Relaxed structures from a DFT study of Ta substituting for Cu at the coincidence interface of Al-terminated θ-CuAl2(001) with O-terminated α-quartz SiO2(0001)

They can include metastable forms and reference structures, such as a clean host or a free molecule. Learned potentials proposed many of the starting structures, and made any amorphous part.

A slab (Al60Cu29O60Si25Ta, net moment 1.7 μB), relaxed in r2SCAN with the first 33 atoms held:
175
Lattice="6.0007 6.0007 0 -12.0015 6.0007 0 0 0 34.44" pbc="T T F"
Si 0.973 8.276 14.96
Si -8.948 5.575 15.169
Si -3.844 6.82 15.224
Si -0.735 3.488 15.343
Si -7.188 10.127 15.366
O -0.461 8.734 15.455
O -10.153 6.341 15.935
O -2.442 6.659 16.078
O 3.544 3.689 16.25
O -8.274 4.513 16.232
O -5.091 6.608 16.162
O 2.003 7.923 16.155
O 0.512 3.317 16.334
O -2.027 3.926 16.295
Al -1.923 8.589 16.326
O -5.868 10.186 16.315
Al -11.251 5.637 17.222
Cu -9.641 8.009 17.177
Al -3.192 2.905 17.411
Al -2.028 5.475 17.397
Cu 2.129 6.307 17.576
Al 0.736 4.32 17.81
Al -5.433 6.169 17.845
Al 3.356 4.197 17.956
Al -7.807 4.883 18.028
Cu -5.854 8.768 18.124
Cu 0.384 1.928 18.578
Cu -5.693 3.621 18.627
Al 4.371 6.695 18.581
Al -0.073 6.829 18.58
Al -7.758 7.617 18.769
Cu -3.624 4.786 19.001
Al -4.044 9.908 18.999
O -8.619 7.804 6.538
O -3.512 9.714 6.498
O -0.241 0.702 6.581
O -3.26 3.982 6.572
O 1.528 5.705 6.674
O -10.893 6.532 7.427
O -6.274 7.828 7.605
O -2.168 4.125 7.754
O 2.66 5.829 7.816
Si -4.08 9.25 7.903
Si -7.915 7.767 7.986
Si -3.751 4.031 8.113
O -5.757 9.097 8.081
Si -0.338 0.584 8.191
Si 1.133 5.419 8.216
O -3.463 7.801 8.325
O -4.455 5.328 8.743
O -4.353 2.745 8.832
O 0.85 3.959 8.788
O -8.244 6.419 8.812
O 5.197 5.301 8.98
O -8.244 8.997 8.996
O -0.696 1.844 9.111
O 0.287 6.509 9.063
O -3.824 10.29 9.146
Si -3.897 6.704 9.4
Si -0.033 3.112 9.84
Si -7.516 10.152 9.835
Si -8.956 5.434 9.856
Si 0.895 7.78 9.875
O -2.596 6.333 10.291
O -1.209 4.043 10.409
O -5.058 7.267 10.376
O -7.794 4.746 10.746
O 3.325 4.902 10.687
O -0.26 8.586 10.653
O -9.933 6.249 10.877
O 1.955 7.191 10.939
O -6.46 9.521 10.896
O 0.882 2.59 11.072
Si -1.94 5.212 11.226
Si -5.688 8.239 11.475
Si -6.909 3.724 11.588
Si 2.693 5.968 11.693
Si -10.466 7.37 11.904
O -3.108 4.444 12.045
O -0.888 5.977 12.185
O -5.741 4.555 12.348
O -6.725 7.333 12.338
O -4.513 8.785 12.453
O 1.603 5.12 12.564
O 3.805 6.692 12.607
O -1.879 9.014 12.702
O -9.253 7.946 12.831
O 0.414 0.738 12.905
Si -4.314 4.619 13.085
Si 0.266 5.691 13.271
Si -3.318 9.238 13.384
Si -7.78 7.762 13.475
Si -1.006 0.797 13.673
O -4.025 6.045 13.836
O -9.487 4.76 13.883
O 0.763 7.033 13.978
O -7.146 9.104 14.12
O -4.252 3.468 14.193
O -0.399 4.701 14.352
O -1.114 2.177 14.514
O -7.861 6.65 14.662
O 4.765 5.631 14.766
O -3.392 8.397 14.839
Cu -1.876 8.48 18.877
Cu -9.749 6.341 19.175
Cu -1.038 4.245 19.506
Cu -4.078 7.41 19.511
Cu 2.039 7.688 19.59
Cu -7.06 10.325 19.722
Al -2.119 6.312 20.608
Al -5.129 5.438 20.828
Al 0.941 5.447 20.758
Al -6.01 8.334 20.846
Al -0.211 2.267 20.912
Al 2.831 3.486 20.944
Al -0.102 8.398 20.893
Al -3.131 3.514 21.04
Al 3.867 6.261 21.073
Al -7.971 6.388 21.072
Al -2.885 9.272 21.119
Al -4.953 11.191 21.121
Cu -10.111 7.366 21.927
Cu -1.027 4.396 21.988
Cu -6.978 4.399 22.094
Cu -4.014 7.326 22.057
Cu 1.919 7.399 22.061
Cu -7.041 10.302 22.165
Al 0.984 3.375 23.23
Al -3.064 5.346 23.228
Al -0.076 6.406 23.218
Al -8.081 8.269 23.25
Al -4.954 9.394 23.244
Al -0.144 0.385 23.301
Al -2.015 2.32 23.272
Al -4.983 3.441 23.303
Al -9.086 5.312 23.31
Al -6.059 6.444 23.284
Al 2.867 5.279 23.358
Al -1.906 8.32 23.368
Cu -1.051 4.377 24.394
Cu -6.986 4.425 24.526
Cu -10.136 7.315 24.46
Cu -3.975 7.385 24.463
Cu 1.972 7.359 24.492
Cu -7.11 10.289 24.564
Al -5.977 8.314 25.471
Al -0.197 2.305 25.602
Al -3.112 3.465 25.576
Al 0.95 5.332 25.606
Al -1.948 6.447 25.594
Al -8.101 6.462 25.621
Al -3.012 9.478 25.636
Al 2.786 3.317 25.693
Al -0.076 8.396 25.684
Al -5.104 11.226 25.739
Al -4.962 5.452 25.752
Al 3.916 6.255 25.81
Cu -1.048 4.417 26.847
Cu -10.271 7.256 26.905
Cu -6.936 4.623 26.986
Cu -3.963 7.443 26.96
Cu 1.902 7.351 26.977
Ta -7.076 9.962 27.282
Al -6.427 7.164 27.805
Al -2.129 2.485 27.941
Al -4.923 3.478 27.917
Al -3.078 5.319 27.872
Al -0.24 6.545 27.885
Al -0.38 0.409 28.014
Al 2.558 5.086 27.957
Al -1.955 8.572 28.011
Al -4.573 9.597 28.087
Al 0.53 3.091 28.156
Al -8.832 5.583 28.153
Al -8.838 8.39 28.444
